Crystal	Case	Theory	Remark	Result
Zn-substituted wurtzite AlN, 12.5% on cation sites, with 4.17% of N sites vacant to compensate	fully relaxed, one Al42Zn6N46 SQS, uniform switching through the layered hexagonal (P6_3/mmc) structure	r2SCAN meta-GGA	not checked against measurements	ΔEsw (switching barrier) 214.6 meV per formula unit; reaction energy of polarization switching, E_final − E_initial, without dopant rearrangement 20.9 meV per formula unit
wurtzite AlN with Mg on 16.7% of the cation sites and Ta on 8.33% of the cation sites	(0001) film at 0% biaxial strain, one quasi-random Al36Mg8Ta4N48 cell, lowest unconstrained path found for polarization reversal in 48 formula units	r2SCAN+rVV10	not checked against measurements	ΔEsw (switching barrier) 81.9 meV per formula unit
ZrO2:(Lu,Ta) in the polar Pca2₁ phase, on 6.25% and 6.25% of cation sites respectively	fully relaxed, one Zr28Lu2Ta2O64 SQS, lowest unconstrained polarization switching pathway found for 32 f.u.	DFT (PBEsol)	not checked against measurements; its saddle is one of uniform reversal	ΔEsw (switching barrier) 36.5 meV per formula unit
yttrium-doped ZrO2 in the polar Pca2_1 phase, Y on 6.25% of cation sites with compensating V_O on 1.56% of O sites	zero stress, single Zr30Y2O63 SQS, homogeneous polarization switching via the tetragonal phase	DFT (PBEsol)	not checked against measurements	ΔEsw (switching barrier) 30.2 meV per formula unit; reaction energy of polarization switching, E_final − E_initial, without dopant rearrangement 13.0 meV per formula unit
lutetium-doped wurtzite Al0.83Sc0.17N (12.5% of cation sites)	fully relaxed, one Al34Sc8Lu6N48 SQS, uniform switching through the layered hexagonal (P6_3/mmc) structure	r2SCAN+rVV10	not checked against measurements	ΔEsw (switching barrier) 125.4 meV per formula unit; reaction energy of polarization switching, E_final − E_initial, without dopant rearrangement -0.3 meV per formula unit; half the switched polarization along c 112.0 μC/cm²
lanthanum-doped wurtzite Al0.75Sc0.25N (12.5% of cation sites)	fully relaxed, one Al30Sc12La6N48 SQS, lowest unconstrained polarization switching pathway found for 48 f.u.	HSE06 on r2SCAN+rVV10 geometries	not checked against measurements	ΔEsw (switching barrier) 38.3 meV per formula unit
Ce-doped polar orthorhombic ZrO2 (Pca2₁) with Ce on 9.38% of cation sites	zero external stress, single Zr29Ce3O64 SQS cell, concerted ferroelectric switching by O migration across the cation layers via Pbcm	HSE06 on r2SCAN+rVV10 geometries	not checked against measurements	ΔEsw (switching barrier) 162.8 meV per formula unit
wurtzite AlN with B on 4.17% of the cation sites	stress-free, one quasi-random Al46B2N48 cell, uniform polarization reversal through the layered hexagonal structure	r2SCAN+rVV10	not checked against measurements	ΔEsw (switching barrier) 255.6 meV per formula unit; reaction energy of polarization switching, E_final − E_initial, without dopant rearrangement 0.0 meV per formula unit
polar orthorhombic (Pca21) ZrO2 with Sm on 6.25% of the cation sites and compensating vacancies on 1.56% of the O sites	stress-free, one quasi-random Zr30Sm2O63 cell, uniform polarization reversal through the tetragonal structure	DFT (PBEsol)	not checked against measurements	ΔEsw (switching barrier) 34.1 meV per formula unit; reaction energy of polarization switching, E_final − E_initial, without dopant rearrangement 21.5 meV per formula unit; half the switched polarization along c 48.1 μC/cm²
magnesium-doped ZrO2 in the polar Pca2_1 phase, Mg on 3.12% of cation sites with compensating V_O on 1.56% of O sites	(111) film, +2% biaxial strain, Zr31MgO63 SQS cell, homogeneous polarization switching with polar and spacer layers interchanged	DFT (PBEsol)	not checked against measurements	ΔEsw (switching barrier) 28.7 meV per formula unit; reaction energy of polarization switching, E_final − E_initial, without dopant rearrangement 13.6 meV per formula unit; half the switched polarization along c 44.6 μC/cm²
magnesium-doped Hf0.5Zr0.5O2 in the polar Pca2_1 phase, Mg on 6.25% of cation sites with compensating V_O on 3.12% of O sites	zero stress, single Hf15Zr15Mg2O62 SQS, homogeneous polarization switching via the tetragonal phase	r2SCAN+rVV10	not checked against measurements; the tetragonal structure is distorted	ΔEsw (switching barrier) 32.9 meV per formula unit; reaction energy of polarization switching, E_final − E_initial, without dopant rearrangement 6.0 meV per formula unit; half the switched polarization along c 45.5 μC/cm²
polar orthorhombic (Pca21) HfO2 with Si on 6.25% of the cation sites	stress-free, one quasi-random Hf30Si2O64 cell, uniform polarization reversal with the polar and spacer layers swapping roles	r2SCAN+rVV10	not checked against measurements	ΔEsw (switching barrier) 38.2 meV per formula unit; reaction energy of polarization switching, E_final − E_initial, without dopant rearrangement -0.5 meV per formula unit; half the switched polarization along c 41.3 μC/cm²
polar orthorhombic (Pca21) Hf0.5Zr0.5O2 with Si on 6.25% of the cation sites	(111) film at 0% biaxial strain, one quasi-random Hf15Zr15Si2O64 cell, uniform polarization reversal with the polar and spacer layers swapping roles	HSE06 on r2SCAN+rVV10 geometries	not checked against measurements; may be too low, as this method's own top may lie elsewhere; another path to the same state is lower	ΔEsw (switching barrier) 21.2 meV per formula unit
Ce-doped polar orthorhombic (Pca2_1) HfO2 with Ce on 12.5% of cation sites, the dopants filling adjacent cation planes normal to the polar phase's c axis in turn	stress-free conditions, Hf28Ce4O64 computational cell, 32 formula units reversing polarization by the lowest-barrier unconstrained path located	r2SCAN+rVV10	not checked against measurements	ΔEsw (switching barrier) 49.1 meV per formula unit
polar orthorhombic (Pca21) Hf0.5Zr0.5O2 with Mg on 3.12% of the cation sites and compensating vacancies on 1.56% of the O sites	(001) film at 0% biaxial strain, one quasi-random Zr16Hf15MgO63 cell, lowest unconstrained path found for polarization reversal in 32 formula units	r2SCAN+rVV10	not checked against measurements; the path passes a structure below both polar states	ΔEsw (switching barrier) 32.4 meV per formula unit
Hf0.5Zr0.5O2 (polar orthorhombic, Pca2_1) co-doped with Ga on 3.12% and Sc on 3.12% of cation sites, with charge-compensating vacancies on 1.56% of the O sublattice	fully relaxed, one Hf15Zr15GaScO63 SQS, lowest unconstrained polarization switching pathway found for 32 f.u.	HSE06 on r2SCAN+rVV10 geometries	not checked against measurements	ΔEsw (switching barrier) 41.6 meV per formula unit
Ce-doped polar orthorhombic Hf0.5Zr0.5O2 (Pca2₁) with Ce on 6.25% of cation sites	(111)-oriented film at -1% epitaxial strain, biaxial, one Hf15Zr15Ce2O64 special quasirandom structure, uniform switching through the t-phase	DFT (PBEsol)	not checked against measurements	ΔEsw (switching barrier) 49.7 meV per formula unit; reaction energy of polarization switching, E_final − E_initial, without dopant rearrangement 5.9 meV per formula unit; half the switched polarization along c 53.8 μC/cm²
samarium-doped HfO2 in the polar Pca2_1 phase, Sm on 12.5% of cation sites with compensating V_O on 3.12% of O sites	zero external stress, single Hf28Sm4O62 SQS cell, concerted ferroelectric switching by O migration across the cation layers via Pbcm	r2SCAN meta-GGA	not checked against measurements	ΔEsw (switching barrier) 185.4 meV per formula unit; reaction energy of polarization switching, E_final − E_initial, without dopant rearrangement 28.8 meV per formula unit; half the switched polarization along c 69.7 μC/cm²
Si-doped polar orthorhombic (Pca2_1) ZrO2 with Si on 6.25% of the cation sites and uncompensated vacancies on 1.56% of the O sites	zero external stress, one special quasi-random Zr30Si2O63 cell, domain-wall-free switching with interchange of the spacer and polar layers	DFT (PBEsol)	not checked against measurements	ΔEsw (switching barrier) 33.9 meV per formula unit; reaction energy of polarization switching, E_final − E_initial, without dopant rearrangement 23.9 meV per formula unit; half the switched polarization along c 43.5 μC/cm²
Ge-doped polar orthorhombic Hf0.25Zr0.75O2 (Pca2₁) with Ge on 6.25% of cation sites	zero external stress, single Zr23Hf7Ge2O64 SQS cell, concerted ferroelectric switching by O migration across the cation layers via Pbcm	HSE06 on r2SCAN+rVV10 geometries	not checked against measurements	ΔEsw (switching barrier) 189.6 meV per formula unit
zinc-doped ZrO2 in the polar Pca2_1 phase, Zn on 6.25% of cation sites with compensating V_O on 3.12% of O sites	fully relaxed, one Zr30Zn2O62 SQS, lowest unconstrained polarization switching pathway found for 32 f.u.	r2SCAN+rVV10	not checked against measurements	ΔEsw (switching barrier) 7.8 meV per formula unit
lanthanum-doped wurtzite GaN (8.33% of cation sites)	fully relaxed, one Ga44La4N48 SQS, uniform switching through the layered hexagonal (P6_3/mmc) structure	r2SCAN+rVV10	not checked against measurements	ΔEsw (switching barrier) 435.3 meV per formula unit; reaction energy of polarization switching, E_final − E_initial, without dopant rearrangement 1.2 meV per formula unit; half the switched polarization along c 126.5 μC/cm²
HfO2 (polar orthorhombic, Pca2_1) co-doped with Al on 12.5% and Ce on 6.25% of cation sites, with charge-compensating vacancies on 3.12% of the O sublattice	zero external stress, one special quasi-random Hf26Al4Ce2O62 cell, domain-wall-free switching with interchange of the spacer and polar layers	DFT (PBEsol)	not checked against measurements	ΔEsw (switching barrier) 26.2 meV per formula unit; reaction energy of polarization switching, E_final − E_initial, without dopant rearrangement 10.8 meV per formula unit; half the switched polarization along c 38.9 μC/cm²
scandium-doped wurtzite AlN (25% of cation sites)	(0001) film, 0% biaxial strain, Al36Sc12N48 SQS cell, homogeneous polarization switching via the h-BN-like structure	DFT-LDA	not checked against measurements	ΔEsw (switching barrier) 236.5 meV per formula unit; reaction energy of polarization switching, E_final − E_initial, without dopant rearrangement 3.6 meV per formula unit